Calculated properties

AlB2-type HfB2 (P6/mmm); r2SCAN meta-GGA; resistivity from phonons at 300 K (in the basal plane) 4.693 μΩ cm; electron-phonon coupling constant λ 0.134; electrons' mean free path at 300 K 45.72 nm; vs experimental value: resistivity 10 μΩ cm
GaPOS3 (P1), uniaxially strained by -1.2% along [001]; DD-r²SCANH; theoretical band gap 4.91 eV
BaSrLuBiO6 (F-43m); HSE06 hybrid DFT (remark: doubtful: the cell and its end members may not have kept one structure); energy of mixing from Ba2LuBiO6 and Sr2LuBiO6 in the Fm-3m structure 2.202 meV/atom
MgAg2SnS4 (P-42m), -1% (001) biaxial strain; HSE06 hybrid DFT; volume 23.9 Å³/atom
Ga2O3 (R-3), under 3 GPa pressure; rMS-RPBEl; theoretical smallest direct gap 3.139 eV; vs experimental value: Ga2O3 (β, C2/m) at ambient pressure: smallest direct gap 4.9 eV (ARPES)
γ''-NbNi3, uniaxially strained by -0.5% along [110]; PET-OMat-S (machine-learned potential); lowest optical phonon at the zone centre (negative if imaginary) 171.1 cm⁻¹
Mn3CrRu4 (Im-3m); GGA-PBEsol; density of states within about 0.2 eV of the Fermi level 0.830 states/eV per atom; spin polarisation near the Fermi level 36.73 %; shear modulus (Hill average) 108.4 GPa; Young's modulus (Hill average) 284.3 GPa; elastic constant C11 332.2 GPa; elastic constant C12 211.8 GPa
C15 TiCr2, +3% (001) biaxial strain; HSEsol (remark: without LO-TO splitting); highest zone-center phonon frequency 403 cm-1
ZrNi2Ag3 (P6/mmm), cell parameters taken from ZrNi2Zn3; PET-OMat-S (machine-learned potential); lowest optical phonon at the zone centre (negative if imaginary) -105.2 cm⁻¹
B2 RhAl (Pm-3m); LDA (VWN); density of states within about 0.2 eV of the Fermi level 0.309 states/eV per atom; mean Fermi velocity 5.261 10⁵ m/s
SrPbFeBiO6 (F-43m), cell parameters taken from SrPbFeNbO6; PBEsol+U; theoretical band gap 0.60 eV
GeSiO4 (I41md), +2% uniaxial deformation along [110], cell otherwise fixed; rigid-ion Morse (force field); energy relative to the unstrained cell 4.643 meV/atom; uniaxial stress, positive in tension 8.143 GPa